Calculated properties

| Compound | Space group | System | Theory | Result |
|---|---|---|---|---|
| AlNiPdRh | No. 216 | (110) facet, 6.3 Å thick layer | TM | work function 4.83 eV |
| Zn3Se2Te | No. 119 | Bi_Se, 1 of 10 replaced | HSE06 hybrid DFT | calculated widest gap near the Fermi level 0.748 eV; calculated gap between filled and empty levels 0.366 eV; net spin moment of the cell 1 μB; largest spin moment on one atom 0.261 μB |
| AuGa2 | I4/mmm | under -1% of biaxial strain in the (001) plane | vdW-DF-C09 | density of states within about 0.4 eV of the Fermi level 0.285 states/eV per atom |
| VRbCl6 | No. 12 | (010) facet, 17.2 Å thick layer | HSE06 hybrid DFT | calculated band gap 1.97 eV |
| GaCuGe3 | No. 152 | - | PET-OMat-S (machine-learned potential) | volume 18.2 Å³/atom |
| ZnAg5As | No. 123 | - | r2SCAN meta-GGA | volume 18.3 Å³/atom |
| KSb2Se4 | No. 2 | Se_Sb× (5-fold site), 28-atom supercell | TASK | net spin moment of the cell 1 μB; largest spin moment on one atom 0.319 μB |
| Au2InAl3 | P-4m2 | neutral Au interstitial, 24-atom cell | r²SCAN+D3(BJ) | density of states within about 0.4 eV of the Fermi level 0.242 states/eV per atom |
| CuAuCaGe2 | No. 119 | V_Cu×, 25-atom cell, μi = μi(pure element) | r²SCAN+SOC | formation energy 0.56 eV |
| Ga4In3P6As | No. 8 | - | evGW@r²SCAN | calculated widest gap near the Fermi level 1.822 eV; calculated gap between filled and empty levels 1.822 eV |
| MnCrTi2O8 | No. 8 | - | r2SCAN meta-GGA | density 4.032 g/cm³; mean distance to the nearest neighbour 1.821 Å; lattice constant a 11.95 Å; lattice constant b 3.770 Å; lattice constant c 6.336 Å; β of the conventional cell 107.5 ° |
| CoCu6 | R-3m | - | r2SCAN meta-GGA | lattice constant a 2.514 Å; lattice constant c 43.65 Å; density 9.181 g/cm³; mean distance to the nearest neighbour 2.514 Å; shortest distance between two atoms 2.514 Å |